According to r²SCAN, V3SnC [Pm-3m, No. 221] has a modulus of elasticity in shear of 86 GPa and a Young's modulus E of 217 GPa. At the r²SCAN level, Hf2Mn4CuGa2C3 [Cmcm] shows a modulus of elasticity in shear of 104 GPa and a Young's modulus E of 243 GPa. At the r²SCAN level, AlAsO4 [P-421m] shows a modulus of elasticity in shear of 156 GPa and a Young's modulus E of 383 GPa. According to r2SCAN+U, molybdenum trifluoride [Cmcm, No. 63] has a modulus of elasticity in shear of 19 GPa and a Young's modulus E of 46 GPa. According to r²SCAN, MnCo2Ga3 [P4/mmm, No. 123] has a modulus of elasticity in shear of 64 GPa and a Young's modulus E of 164 GPa. At the r2SCAN+U level, K2V3O8 [P4bm, No. 100] shows a modulus of elasticity in shear of 19 GPa and a Young's modulus E of 50 GPa. According to r²SCAN, CuAlW2N4 [Pnnm, No. 58] has a modulus of elasticity in shear of 162 GPa and a Young's modulus E of 412 GPa. At the r2SCAN+rVV10 level, KMgP [P4/nmm, No. 129] shows a modulus of elasticity in shear of 22 GPa and a Young's modulus E of 56 GPa. At the r²SCAN level, AcAgO2 [R-3m] shows a modulus of elasticity in shear of 21 GPa and a Young's modulus E of 58 GPa. At the r²SCAN level, Nd4Ru2O9 [P-4, No. 81] shows a modulus of elasticity in shear of 59 GPa and a Young's modulus E of 153 GPa. At the r²SCAN level, TaNi9Ga2 [P4/mmm, No. 123] shows a modulus of elasticity in shear of 100 GPa and a Young's modulus E of 260 GPa. According to r²SCAN, TaCrRu2 [Fm-3m, No. 225] has a modulus of elasticity in shear of 100 GPa and a Young's modulus E of 264 GPa. According to r²SCAN, SrMgZr2N4 [R-3m, No. 166] has a modulus of elasticity in shear of 120 GPa and a Young's modulus E of 293 GPa. According to r²SCAN, ScFeGe [Pnnm, No. 58] has a modulus of elasticity in shear of 65 GPa and a Young's modulus E of 157 GPa. According to r²SCAN, Ni2Pd9AgTe2 [P4/mmm, No. 123] has a modulus of elasticity in shear of 44 GPa and a Young's modulus E of 119 GPa. At the GGA-PBEsol level, TiIn [P4/mmm] shows a modulus of elasticity in shear of 63 GPa and a Young's modulus E of 158 GPa. At the r2SCAN+rVV10 level, ScSiTe3 [R-3] shows a modulus of elasticity in shear of 18 GPa and a Young's modulus E of 43 GPa. At the r²SCAN level, calcium fluoride [C2/m, No. 12] shows a modulus of elasticity in shear of 21 GPa and a Young's modulus E of 53 GPa. In experiments on CaF2 (Fm-3m), the shear modulus is 42.6 GPa (298 K, Hill average of single-crystal elastic constants, ultrasonic) and the Young's modulus is 111 GPa (polycrystal, coarse-grained). At the r²SCAN level, Fe3Sn [Pm-3m, No. 221] shows a modulus of elasticity in shear of 67 GPa and a Young's modulus E of 174 GPa. According to r²SCAN, D019 Mn3Ga [P6_3/mmc, No. 194] has a modulus of elasticity in shear of 62 GPa and a Young's modulus E of 149 GPa. At the r²SCAN level, V2MnCo3Si2 [Pn-3m] shows a modulus of elasticity in shear of 123 GPa and a Young's modulus E of 316 GPa. At the r²SCAN level, Sc2BC2F [Pnma, No. 62] shows a modulus of elasticity in shear of 28 GPa and a Young's modulus E of 78 GPa. According to r²SCAN, BaTi18N18 [P4/mmm, No. 123] has a modulus of elasticity in shear of 59 GPa and a Young's modulus E of 158 GPa. At the r2SCAN+U level, nickel stannate [R3c, No. 161] shows a modulus of elasticity in shear of 93 GPa and a Young's modulus E of 241 GPa.